Simulation summary

1. Cs$_2$PdSb$_2$ in #63: r2SCAN+rVV10 ΔH$_f$ -0.62 eV/atom
2. Sr$_2$EuSbO$_6$ in #148: DFT-r2SCAN volume increase of the magnetic state relative to the nonmagnetic state 0.31 %, unit-cell deformation Σ$_M$ between spin-polarised and non-spin-polarised structures 0.26 %